DFT results

At the MACE-MPA-0 (machine-learned potential) level, HfZrGeN (space group P-6m2) shows a ΔE_f of -1.17 eV atom⁻¹.

At the DFT (LDA) level, TaS (space group P-6m2, No. 187) shows a mean atomic volume of 14.7 Å^3/atom.

At the DFT-PBEsol level, YLu3C2F4 (space group Cm, No. 8) shows a polycrystalline shear modulus in the Voigt-Reuss-Hill approximation of 21.49 GPa, a VRH-averaged elastic modulus E of 51.99 GPa, a Voigt-Reuss-Hill Poisson ratio ν_VRH of 0.210, a longitudinal acoustic velocity (polycrystalline average) of 2.836 km/s and a S-wave velocity of the polycrystalline material of 1.718 km/s.

At the DFT-HSE06 level, MgLa3O (space group Pm-3m, No. 221) shows a ΔE_f of -1.24 eV atom⁻¹.

At the DFT-r2SCAN level, 1T-MnSe2 (space group P-3m1) (+2.25% biaxial strain in the (0001) plane, other dimensions held) shows a net magnetization of 1.01 μ_B/atom. In the lab, MnSe2 (P-3m1) shows a saturation moment per atom of 1.3 μB (monolayer, film, approximate, MBE-grown on GaSe-seeded GaAs).

At the DFT-PBEsol level, Ti2SnN (space group R3m) shows a frequency of the lowest Γ-point optical mode (negative values denote imaginary frequencies) of 102.6 cm⁻¹, a ρ_ab (phonon-limited, 300 K) of 15.95 micro-ohm cm, a phonon resistivity ρ_ph parallel to c at T = 300 K of 62.45 micro-ohm cm, an electron-phonon interaction constant lambda of 0.396 and an average distance an electron travels between collisions at 300 K of 6.285 nm.

At the DFT-PBEsol level, MgAl (space group Cmcm, No. 63) (remark: doubtful) shows an average electron speed at the Fermi level of 9.785 10⁵ m/s.

According to SevenNet-l3i5 (machine-learned potential), IrIn2 (space group P4/mmm) (remark: doubtful: it relaxed to a cell whose proportions differ from the given one's by over 8%) has a ΔE_f of -0.05 eV atom⁻¹.

According to PET-OMat-S (machine-learned potential), ordered CdS0.25Te0.75 (space group Amm2, No. 38) has a mean atomic volume of 33.6 Å^3/atom.

At the DFT-PBEsol level, ZrNi5 (space group Cmmm) (-0.8% uniaxial strain along [010]) shows a mean atomic volume of 11.9 Å^3/atom.

According to DFT-PBEsol, ordered VSi0.75Ge0.25 (space group R3, No. 146) has a density of states N(E) averaged over approximately E_F ± 0.4 eV of 0.608 states/eV per atom, a polycrystalline shear modulus in the Voigt-Reuss-Hill approximation of 91.12 GPa, a VRH-averaged elastic modulus E of 235.1 GPa, a highest Γ-point phonon frequency of the simulation cell of 461.9 cm⁻¹, an enthalpy of mixing ΔH_mix from the P213 end members VGe and VSi of 7.191 meV atom⁻¹ and a Voigt-Reuss-Hill Poisson ratio ν_VRH of 0.290.

According to WC, ordered Sc0.5Al0.5N (space group P-4m2, No. 115) (+1% biaxial strain in the (110) plane) has a calculated lowest direct band-gap energy E_dir of 2.863 eV.

At the HSE12s level, AlSnSe3 (space group P-31m, No. 162) (on the lattice of InSnSe3) shows a calculated lowest direct band-gap energy E_dir of 1.316 eV.

At the PET-OMAD-S (machine-learned potential) level, SrPtP2 (space group P2/m) shows a frequency of the lowest Γ-point optical mode (negative values denote imaginary frequencies) of 90.35 cm⁻¹.

At the DFT-PBEsol level, cubic SrFeO3 (+1.5% uniaxial strain along [001]) shows a frequency of the lowest Γ-point optical mode (negative values denote imaginary frequencies) of 160.5 cm⁻¹.

According to SevenNet-0 (machine-learned potential), CdSn2As2 (space group R-3m, No. 166) has a mean atomic volume of 25.7 Å^3/atom.